Computed values

| Formula | Symmetry | System | Method | ⁶⁹Ga quadrupolar coupling constant CQ [MHz] | Voronoi spin population of the atom [electrons] |
|---|---|---|---|---|---|
| wurtzite GaN | P6_3mc, hexagonal | defect pair of N-site F and a Ga monovacancy, charge 0, spin 1/2, about C1 symmetry, nucleus: Ga with 4 N at 1.92 to 1.96 Å, 1.92 Å from the atom with the most spin | PBEsol on HSE06 geometries | 13.1 | -0.003 |